First-principles data

1. Cs adatom on free-standing graphene with a divacancy, relaxed adsorption geometry: r2SCAN+rVV10 Bader effective charge of Cs, positive for electron loss 0.88 e, local magnetic moment on the Cs atom from Hirshfeld partitioning 0.00 μ_B, total spin magnetic moment 0 μ_B, shortest Cs–C interatomic distance 3.23 angstrom
2. Cs (single atom) / free-standing pristine 1L 1H-NbS2, relaxed adsorption geometry: rev-vdW-DF2 Bader effective charge of Cs, positive for electron loss 0.88 e, local magnetic moment on the Cs atom from Hirshfeld partitioning 0.00 μ_B, total spin magnetic moment 0 μ_B, shortest Cs–S interatomic distance 3.35 angstrom
3. extra Cs atom in organosilicate glass (SiCOH), CH2 bridge fraction 25%, for q = +1, averaged over cells with only the lowest-energy site of each counted: DFT-r2SCAN (remark: the glass is a bond-switching model) Bader effective charge of Cs, positive for electron loss 0.93 e, total spin magnetic moment 0 μ_B
4. single Cs atom on freestanding monolayer h-BN with one B vacancy, relaxed adsorption geometry: r2SCAN+rVV10 Bader effective charge of Cs, positive for electron loss 0.88 e, local magnetic moment on the Cs atom from Hirshfeld partitioning 0.00 μ_B, total spin magnetic moment 2 μ_B, shortest Cs–N interatomic distance 2.96 angstrom
5. Cs (single atom) / free-standing pristine 1L 1H-MoS2, relaxed adsorption geometry: r2SCAN+rVV10 Bader effective charge of Cs, positive for electron loss 0.91 e, shortest Cs–S interatomic distance 3.40 angstrom